## C8H6BrN3O2 [P-1], +1.2% biaxial strain in the (001) plane
r2SCAN+D3(BJ) results
length of lattice vector a: 4.749 Å
cell parameter along the b axis: 9.623 Å
unit-cell parameter c: 9.582 Å
ρ_calc: 1.958 g cm⁻³
mean NN distance: 1.215 Å
shortest center-to-vertex distance in the Br coordination polyhedron: 1.895 Å

## intermetallic Co₅Cu [P2/m], biaxially strained by -1.5% in the (010) plane
PBEsol results
length of lattice vector a: 4.214 Å
cell parameter along the b axis: 2.481 Å
unit-cell parameter c: 5.930 Å
ρ_calc: 9.596 g cm⁻³
mean NN distance: 2.401 Å
shortest center-to-vertex distance in the Co coordination polyhedron: 2.381 Å

## intermetallic LaFe₄Al₈ [I4/mmm], biaxially strained by -0.75% in the (001) plane
PBEsol results
length of lattice vector a: 8.686 Å
unit-cell parameter c: 5.007 Å
ρ_calc: 5.082 g cm⁻³
mean NN distance: 2.584 Å
shortest center-to-vertex distance in the La coordination polyhedron: 2.979 Å
longest La bond length in the first coordination shell: 3.316 Å
experiment: unstrained LaFe4Al8 (tetragonal, I4/mmm): a = 8.9 Å

## ZrWMo₂S₈ (zirconium tungsten molybdenum sulfide) [P6̄m2]
r2SCAN+D3(BJ) results
length of lattice vector a: 3.261 Å
unit-cell parameter c: 24.62 Å
ρ_calc: 5.298 g cm⁻³
mean NN distance: 2.443 Å

## CsVCl6 [R-3m]
HSE06 results
length of lattice vector a: 6.902 Å
unit-cell parameter c: 18.71 Å
ρ_calc: 2.559 g cm⁻³
mean NN distance: 2.454 Å
minimum distance from V to any other atom: 2.247 Å

## intermetallic VSn₄ [I4̄2m]
PBEsol results
length of lattice vector a: 6.040 Å
unit-cell parameter c: 6.477 Å
ρ_calc: 7.389 g cm⁻³
mean NN distance: 2.720 Å
shortest center-to-vertex distance in the V coordination polyhedron: 2.720 Å
longest V bond length in the first coordination shell: 2.745 Å

## intermetallic Ag₃Cu₄ [I4/mmm]
r2SCAN results
length of lattice vector a: 2.880 Å
unit-cell parameter c: 23.64 Å
ρ_calc: 9.784 g cm⁻³
mean NN distance: 2.588 Å
shortest center-to-vertex distance in the Ag coordination polyhedron: 2.688 Å
longest Ag bond length in the first coordination shell: 3.143 Å

## Sr4TiRuO8 [Cmmm]
r2SCAN results
length of lattice vector a: 5.560 Å
cell parameter along the b axis: 12.49 Å
unit-cell parameter c: 5.558 Å
ρ_calc: 5.397 g cm⁻³
mean NN distance: 2.109 Å